DFT results

Crystal  System  Method  Remark  Result
clean TiN(100)  reaction [C6H5N]H* + AlHMe2 → [C6H5N]AlHMe* + CH4 (AlHMe2 = hydridodimethylaluminium) at a full inhibitor layer of aniline (bound by aniline → C6H6N* + ½ H2; 4.5 per nm²), surface cell area 1.78 nm², p = 10 Pa  transition-state theory on optB88-vdW//r2SCAN+rVV10  not checked against measurements; from a constrained structure, not a true saddle; the top may be a constrained point on the way into the layer; with estimated vibrations  log10 of the net rate per site in s⁻¹ at 150 °C, ignoring competing reactions -10.2; log10 of the net rate per site in s⁻¹ at 250 °C, ignoring competing reactions -8.7; log10 of the net rate per site in s⁻¹ at 350 °C, ignoring competing reactions -7.7
amorphous RuO2 film on Ru(0001) bearing 3.8 OH/nm² (model of the native oxide on Ru)  reaction [C2H3O2]* + Ru(EtCp)2 → EtCp* + [C2H3O2]Ru(EtCp) (Ru(EtCp)2 = bis(ethylcyclopentadienyl)ruthenium) at a full inhibitor layer of acetic acid (bound by AcOH + OH* → C2H3O2* + H2O; 3.8 per nm²), 1.57 nm² surface unit cell  rev-vdW-DF2//r2SCAN+rVV10  not checked against measurements; its electronic state is in doubt; one patch of a glass that a learned potential made  ΔE_rxn (separated reactants → separated products) 2.61 eV
bare (110) face of tungsten  reaction [C8H17S]* + Hf(NMe2)4 → NMe2* + [C8H17S]Hf(NMe2)3 (Hf(NMe2)4 = tetrakis(dimethylamido)hafnium) at a full inhibitor layer of 1-octanethiol (bound by OctSH → C8H17S* + ½ H2; 6.1 per nm²), surface cell area 1.48 nm², p = 10 Pa  transition-state theory on optB88-vdW//r2SCAN+rVV10  not checked against measurements; an inhibitor lifts off the surface, over an unknown barrier; from a constrained structure, not a true saddle; with estimated vibrations  Arrhenius parameter E_a for the rate constant from the adsorbed state at 250 °C 10.74 eV; base-10 logarithm of the unimolecular rate constant from the adsorbed state in s⁻¹ at 250 °C -95.0; log10 γ (γ = reaction probability per collision) at 250 °C -108.5
a-MoO3 with 4.1 OH/nm² (Mo native oxide model)  reaction Ru(tmm)(CO)3 → Ru(tmm)(CO)2* + CO (Ru(tmm)(CO)3 = tricarbonyl(trimethylenemethane)ruthenium) at a full inhibitor layer of ethanol (bound by EtOH + OH* → C2H5O* + H2O; 3.4 per nm²), surface cell area 1.46 nm², p = 10 Pa  transition-state theory on optB88-vdW//r2SCAN+rVV10  not checked against measurements; from a constrained structure, not a true saddle; one patch of a glass that a learned potential made; with estimated vibrations  base-10 logarithm of the unimolecular rate constant from the adsorbed state in s⁻¹ at 250 °C -2.5
a-Ta2O5/O-MoH(C5H5)2* with 4.7 OH nm⁻², formed via O-H* + MoCp2H2 → O-MoH(C5H5)2* + H2  reaction MoH(C5H5)2* + H2 → MoH2(C5H5)* + CpH, surface cell area 1.27 nm², p = 10 Pa  transition-state theory on rev-vdW-DF2//r2SCAN+rVV10  not checked against measurements; one patch of a glass that a learned potential made; the precursor's own reaction is doubtful; the slab has a lower form  base-10 logarithm of the unimolecular rate constant from the adsorbed state in s⁻¹ at 250 °C -7.6
a-HfO2 with an OH site density of 6.7 sites/nm²  reaction [C6H6N]* + LaCp3 → C5H5* + [C6H6N]La(C5H5)2 (LaCp3 = tris(cyclopentadienyl)lanthanum) at a full inhibitor layer of aniline (bound by aniline + OH* → C6H6N* + H2O; 4.2 per nm²), surface cell area 1.19 nm², p = 10 Pa  transition-state theory on optB88-vdW//r2SCAN+rVV10  not checked against measurements; from a constrained structure, not a true saddle; one patch of a glass that a learned potential made; the constraint may raise the top; with estimated vibrations  log10 of the net rate per site in s⁻¹ at 150 °C, ignoring competing reactions -16.9; log10 of the net rate per site in s⁻¹ at 250 °C, ignoring competing reactions -13.6; log10 of the net rate per site in s⁻¹ at 350 °C, ignoring competing reactions -11.6
a-Si3N4 with 4.3 NH2/nm² and 4.3 NH/nm²  bis(1-dimethylamino-2-propoxo)nickel adsorbed, 2.33 nm² surface unit cell  transition-state theory on ωB97M-V//r2SCAN+rVV10  not checked against measurements; a lower, reacted state exists; one patch of a glass that a learned potential made; the slab has a lower form  Arrhenius desorption activation energy of the intact molecule at 250 °C 1.20 eV; log10 of the rate constant for non-dissociative desorption in s⁻¹ at 150 °C 4.4; log10 of the rate constant for non-dissociative desorption in s⁻¹ at 250 °C 7.1; log10 of the rate constant for non-dissociative desorption in s⁻¹ at 350 °C 9.0; log10 of the rate constant for non-dissociative desorption in s⁻¹ at 450 °C 10.3
bare (0001) face of ruthenium  reaction HfCl4 → HfCl3* + Cl* at a full inhibitor layer of 1,2-ethanedithiol (bound by ethanedithiol → C2H5S2* + ½ H2; 3.2 per nm²), less one molecule per cell,, surface cell area 1.57 nm², p = 10 Pa  transition-state theory on optB88-vdW//r2SCAN+rVV10  not checked against measurements; from a constrained structure, not a true saddle; with estimated vibrations  Arrhenius parameter E_a for the rate constant from the adsorbed state at 250 °C 0.25 eV; base-10 logarithm of the unimolecular rate constant from the adsorbed state in s⁻¹ at 250 °C 10.7; base-10 logarithm of the reverse rate coefficient in s⁻¹ at 250 °C 9.4; base-10 logarithm of the per-site forward rate in s⁻¹ at 250 °C, assuming no reverse reaction 4.1
bare a-Al2O3  reaction [C6H6N]* + Ru(tmm)(CO)3 → [C6H6N]Ru(tmm)(CO)2* + CO (Ru(tmm)(CO)3 = tricarbonyl(trimethylenemethane)ruthenium) at a full inhibitor layer of aniline (bound by aniline → C6H6N* + H*; 2.7 per nm²), 1.11 nm² surface unit cell  optB88-vdW//r2SCAN+rVV10  not checked against measurements; an unconfirmed saddle; one patch of a glass that a learned potential made  energy of the transition state with respect to the separated reactants 0.94 eV; activation energy E_a referenced to the adsorbed state 2.17 eV
clean TiC(100)  bis(cyclopentadienyl)ruthenium adsorbed, surface cell area 1.21 nm², p = 10 Pa  transition-state theory on rev-vdW-DF2//r2SCAN+rVV10  not checked against measurements  log10 of the equilibrium fractional coverage by the intact molecule at 250 °C, ignoring reactions -7.2
bare Cu(111)  reaction HfCp(OMe)3 → Hf(OMe)3* + C5H5* (HfCp(OMe)3 = (cyclopentadienyl)trimethoxohafnium) at a full inhibitor layer of aniline (bound by aniline → C6H6N* + ½ H2; 5.4 per nm²), less one molecule per cell,, 1.48 nm² cell  optB88-vdW//r2SCAN+rVV10  not checked against measurements  reaction energy from the separated reactants to the adsorbed products 0.55 eV
amorphous SiO2 with 4.1 F per nm²  reaction Ru(PhEt)(Et-chd) → Ru(PhEt)* + Et-chd (Ru(PhEt)(Et-chd) = (1-ethyl-1,4-cyclohexadiene)(ethylbenzene)ruthenium), 1.45 nm² cell  optB88-vdW//r2SCAN+rVV10  not checked against measurements; a structure isn't fully relaxed; one patch of a glass that a learned potential made; the slab has a lower form  ΔE_rxn (separated reactants → separated products) 2.66 eV
Si0.5Ge0.5(100), with OH on each dimer's Si and H on its Ge, on alternate sides of the row  reaction O-[C3H9Si]* + Hf(NMe2)4 → O-Hf(NMe2)3* + [C3H9Si]NMe2 (Hf(NMe2)4 = tetrakis(dimethylamido)hafnium) at a full inhibitor layer of (dimethylamino)trimethylsilane (bound by SiMe3(NMe2) + H* → SiC3H9* + C2H7N; 3.3 per nm²), less one molecule per cell,, 1.22 nm² cell, gas at 10 Pa  transition-state theory on r2SCAN+rVV10  not checked against measurements; from a constrained structure, not a true saddle; one random arrangement of the alloy; with estimated vibrations  log10 of the net rate per site in s⁻¹ at 150 °C, ignoring competing reactions -26.6; log10 of the net rate per site in s⁻¹ at 250 °C, ignoring competing reactions -22.8; log10 of the net rate per site in s⁻¹ at 350 °C, ignoring competing reactions -20.1
rutile SnO2(110) terminated by 4.7 terminal and 4.7 bridging OH groups per nm²  reaction O-H* + MoO2Cl2 → O-MoOCl2(OH)*, 1.29 nm² surface unit cell  ωB97M-V//r2SCAN+rVV10  not checked against measurements; other bonds change too; sensitive to the slab's thickness; the product is barely a minimum  reaction energy from the separated reactants to the adsorbed products -0.74 eV
dimerized Si(100)-(2×1) surface saturated with one H atom per dimer atom  H2O adsorbed on a full inhibitor layer of butylphosphonic acid (bound by BuPO3H2 + H* → PC4H10O3* + H2; 5.1 per nm²), surface cell area 1.18 nm², p = 10 Pa  transition-state theory on rev-vdW-DF2//r2SCAN+rVV10  r2SCAN+rVV10 missed its lab check on layers' densities and losses  log10 of the equilibrium fractional coverage by the intact molecule at 250 °C, ignoring reactions -8.9
bare CoSi2(111), ending in a Si-Co-Si trilayer  reaction C5H14NSi* → CH3* + C4H11NSi* at a full inhibitor layer of (dimethylamino)trimethylsilane (bound by SiMe3(NMe2) → SiC5H14N* + H*; 2.7 per nm²), 1.10 nm² cell  rev-vdW-DF2//r2SCAN+rVV10  r2SCAN+rVV10 missed its lab check on layers' densities and losses  activation energy E_a 2.47 eV
bare (110) face of molybdenum  Mo(CO)6 adsorbed on a full inhibitor layer of iodoethane (bound by EtI → C2H5* + I*; 2.6 per nm²), less one molecule per cell,, surface cell area 1.54 nm², p = 10 Pa  transition-state theory on r2SCAN+rVV10  not checked against measurements; it binds more strongly between the inhibitors; with estimated vibrations  log10 of the equilibrium fractional coverage by the intact molecule at 250 °C, ignoring reactions -8.9
hydroxylated m-ZrO2(-111) surface (4.5 bridging OH/nm²)  reaction O-H* + MoCl5 → O-MoCl4* + HCl at a full inhibitor layer of butanal (bound by butanal + H* → C4H9O*; 3.0 per nm²), less one molecule per cell,, surface cell area 1.33 nm², p = 10 Pa  transition-state theory on rev-vdW-DF2//r2SCAN+rVV10  not checked against measurements; with estimated vibrations  base-10 logarithm of the unimolecular rate constant from the adsorbed state in s⁻¹ at 400 °C 8.9
bare molybdenum(110) versus amorphous SiO2, OH coverage 4.1 nm⁻²  initial uptake of AlCl3 with no inhibitor, at 10 Pa precursor  transition-state theory on r2SCAN+rVV10 (no better than guessing on published processes)  this method missed its lab check on sticking probabilities; first steps on ideal surfaces, not a film's selectivity; one patch of a glass that a learned potential made; the reference surface relaxed to a lower form; the slab has a lower form; this approach missed its lab check on selectivity; uptake on Mo(110) may be too high; uptake on SiO2 may be too high  log10 of the Mo(110)/SiO2 uptake rate ratio at 150 °C 0.0; log10 of the Mo(110)/SiO2 uptake rate ratio at 250 °C 0.0; log10 of the Mo(110)/SiO2 uptake rate ratio at 350 °C 0.0
hydroxylated wurtzite ZnO(0001) (5.6 bridging OH/nm²)  reaction Ru(dmbd)(CO)3 → RuC9H10O3* (in which the surface's O-H bond parts; Ru(dmbd)(CO)3 = tricarbonyl(2,3-dimethylbutadiene)ruthenium), 1.08 nm² surface unit cell  HSE06-D3(BJ)//r2SCAN+rVV10  r2SCAN+rVV10 missed its lab check on barriers; a lower, reacted state exists; the polar slab has an unscreened field  activation energy E_a referenced to the adsorbed state 0.63 eV
OH-terminated wz-CoO(0001), 5.7 bridge-bonded OH per nm², a model for cobalt's native oxide  reaction MoO2Cl2 → MoO2Cl* + Cl* at a full inhibitor layer of 3-hexyne (bound by hexyne + H* → C6H11*; 2.8 per nm²), surface cell area 1.40 nm², p = 10 Pa  transition-state theory on r2SCAN+rVV10  not checked against measurements; from a constrained structure, not a true saddle; other bonds change too; the top may be a constrained point on the way into the layer; with estimated vibrations  log10 of the net rate per site in s⁻¹ at 250 °C, ignoring competing reactions -9.0; log10 of the net rate per site in s⁻¹ at 400 °C, ignoring competing reactions -7.2; log10 of the net rate per site in s⁻¹ at 550 °C, ignoring competing reactions -6.2
Cu2O(100) with 5.6 bridging OH per nm² (a model of copper's native oxide), carrying the product of Mo(C6H6)2 → C12H11Mo* + H* (by C-H scission)  reaction Mo(C6H6)(C6H5)* + H2 → Mo(C6H5)(H2)* + C6H6 (with the co-reactant's H-H bond parted), surface cell area 1.43 nm², p = 10 Pa  transition-state theory on HSE06-D3(BJ)//r2SCAN+rVV10  not checked against measurements; a higher saddle may lie on the way; a lower path may exist; an approximate top, which may be no true saddle; an unconfirmed saddle; the precursor's own reaction is doubtful; with estimated vibrations  Arrhenius parameter E_a for the rate constant from the adsorbed state at 250 °C 1.47 eV; base-10 logarithm of the unimolecular rate constant from the adsorbed state in s⁻¹ at 250 °C -2.0; log10 γ (γ = reaction probability per collision) at 250 °C -14.9